First-principles data

An Al atom (bonded to 1 N at 1.84 Å and 7 Ti at 2.79 to 3.17 Å; bonded to the added N; in the electrode's outer plane) at N on O's site (1.6 Å into the amorphous HfO2 from the electrode's outer plane) in a stack of amorphous HfO2 between Ti3AlC(001) electrodes was studied in r2SCAN ΔSCF (remark: atoms' shifts narrowly missed their lab check; one small model of the interface; the stack's own moments are left out; the frozen core made Al's shifts 12% off in test molecules), where its Al 2p binding energy shift with respect to the same atom without the defect equals -0.41 eV. The Ta<sub>Hf</sub>–C<sub>O</sub> pair in HfO<sub>2</sub> (space group Pca2<sub>1</sub>) (net charge +3, oxygen site of coordination number 3, defect symmetry C1) was studied in PBEsol at r2SCAN's lattice, where its average distance between the defect C atom and 2 neighboring O atoms equals 1.490 angstrom. Within HSE06 ΔSCF on r2SCAN geometries, an In atom (with a share of the trapped electrons; neighbours O at 2.19, 2.24, 2.24 and 2.34 Å; nearest metal Zn at 2.78 Å; 2.46 Å from the defect) at interstitial H (charge -1; as a hydroxyl; nearest metals In at 2.5 Å, Zn at 2.5 Å, Zn at 2.6 Å, Zn at 2.6 Å and Zn at 2.7 Å) in amorphous InZnO_x (In/Zn = 1/3) (remark: not checked against measurements; a learned potential made the glass; it may ionize in a larger cell; metals trap two of the electrons, and in HSE06 such forms are almost never as stable as charge +1; includes a lasting rearrangement of the glass; without the cell's charged background, about 0.2 eV higher per unit of positive charge) is found to have an In 3d core-level binding energy shift relative to the In average in the defect-free film of -1.12 eV. Within LC-ωPBE-D3(BJ)/SMD//B3LYP-D4, Si–Ge bond oxidation in SiH<sub>3</sub>-GeH<sub>3</sub> (SiGe cluster model) by aqueous H<sub>2</sub>SO<sub>5</sub> (3 more explicit waters, c(etchant) = 1 mol/L, etchant preassembled, oxidation in one step) (remark: this method missed its lab check; ωB97M-V's barriers for Ge and SiGe are far above those from measured etch rates) is found to have a largest free energy barrier at 25 °C measured from the reactants or any preceding minimum of 147.8 kJ/mol and a per-bond log10 TST rate (rate in s⁻¹) for 1 M preassociated etchant at T = 25 °C of -13.1.